Formula & Space group & Method & Remark & Energy of mixing from SbSBr and BiSBr in the C2/m structure [meV/atom] \\
\hline
triclinic BiSbS$_2$Br$_2$ & P$\bar{1}$, no. 2 & LAK & doubtful: it includes the strain energy of another functional's geometry & -12.18 \\